O + Kr system (two neutral atoms in free space), lowest electronic state found, classical scattering, repulsive part of the potential, vs. center-of-mass energy / scalar-relativistic r2SCAN (remark: not checked against measurements) / transport cross section at 100 eV 2.59 Å² / transport cross section at 300 eV 1.57 Å² / transport cross section at 1000 eV 0.741 Å² / transport cross section at 3000 eV 0.329 Å²
Mo + La system (two neutral atoms in free space), lowest electronic state found, classical scattering, repulsive part of the potential, vs. center-of-mass energy / scalar-relativistic CCSD(T) (remark: not checked against measurements; less sure, as one determinant describes the pair poorly) / transport cross section at 300 eV 3.48 Å² / transport cross section at 1000 eV 1.96 Å² / transport cross section at 3000 eV 1.06 Å²
an isolated pair of neutral Ar and Cd atoms, lowest electronic state found, classical scattering by the repulsive part of the potential, by centre-of-mass energy / scalar-relativistic Hartree-Fock (remark: not checked against measurements; the basis may hold a barely bound electron too tightly) / transport cross section at 3000 eV 0.659 Å²
O + I system (two neutral atoms in free space), lowest electronic state found, classical scattering, repulsive part of the potential, vs. center-of-mass energy / scalar-relativistic MP2 (remark: not checked against measurements) / transport cross section at 100 eV 3.17 Å² / transport cross section at 300 eV 1.91 Å² / transport cross section at 1000 eV 0.923 Å² / transport cross section at 3000 eV 0.421 Å²
Zn + Pd system (two neutral atoms in free space), lowest electronic state found, classical scattering, repulsive part of the potential, vs. center-of-mass energy / scalar-relativistic CCSD(T) (remark: not checked against measurements) / transport cross section at 100 eV 4.26 Å² / transport cross section at 300 eV 2.68 Å² / transport cross section at 1000 eV 1.45 Å²
an isolated pair of neutral O and Sn atoms, lowest electronic state found, classical scattering by the repulsive part of the potential, by centre-of-mass energy / scalar-relativistic Hartree-Fock (remark: not checked against measurements) / transport cross section at 100 eV 3.14 Å² / transport cross section at 300 eV 1.82 Å² / transport cross section at 1000 eV 0.893 Å² / transport cross section at 3000 eV 0.406 Å²
an isolated pair of neutral S and Cs atoms, lowest electronic state found, classical scattering by the repulsive part of the potential, by centre-of-mass energy / scalar-relativistic r2SCAN (remark: not checked against measurements) / transport cross section at 100 eV 4.80 Å² / transport cross section at 300 eV 2.83 Å² / transport cross section at 1000 eV 1.38 Å² / transport cross section at 3000 eV 0.657 Å²
Cu + Kr system (two neutral atoms in free space), lowest electronic state found, classical scattering, repulsive part of the potential, vs. center-of-mass energy / scalar-relativistic MP2 (remark: not checked against measurements) / transport cross section at 100 eV 3.77 Å² / transport cross section at 300 eV 2.37 Å² / transport cross section at 1000 eV 1.35 Å² / transport cross section at 3000 eV 0.694 Å²
an isolated pair of neutral In and Au atoms, lowest electronic state found, classical scattering by the repulsive part of the potential, by centre-of-mass energy / scalar-relativistic PBE0 (remark: not checked against measurements) / transport cross section at 100 eV 5.76 Å² / transport cross section at 300 eV 3.78 Å² / transport cross section at 1000 eV 2.17 Å² / transport cross section at 3000 eV 1.22 Å²
Mg + S system (two neutral atoms in free space), lowest electronic state found, classical scattering, repulsive part of the potential, vs. center-of-mass energy / scalar-relativistic PBE0 (remark: not checked against measurements) / transport cross section at 100 eV 2.68 Å² / transport cross section at 300 eV 1.43 Å² / transport cross section at 1000 eV 0.663 Å² / transport cross section at 3000 eV 0.263 Å²
Cs + Pt system (two neutral atoms in free space), lowest electronic state found, classical scattering, repulsive part of the potential, vs. center-of-mass energy / scalar-relativistic Hartree-Fock (remark: not checked against measurements) / transport cross section at 100 eV 5.80 Å² / transport cross section at 300 eV 3.90 Å² / transport cross section at 1000 eV 2.29 Å² / transport cross section at 3000 eV 1.28 Å²
P + V system (two neutral atoms in free space), lowest electronic state found, classical scattering, repulsive part of the potential, vs. center-of-mass energy / scalar-relativistic PBE0 (remark: not checked against measurements) / transport cross section at 100 eV 3.09 Å² / transport cross section at 300 eV 1.85 Å² / transport cross section at 1000 eV 0.857 Å² / transport cross section at 3000 eV 0.382 Å²